formula	space group	functional	remark	E_mix (ref. PbSnS2 and PbSnTe2, both P4/mmm) [meV/atom]
Pb2Sn2TeS3	P4/mmm	r²SCAN	doubtful: the cell and its end members may not have kept one structure	85.14
PbSnTeS	Pmmm	SevenNet-0 (machine-learned potential)	doubtful: the cell and its end members may not have kept one structure	83.14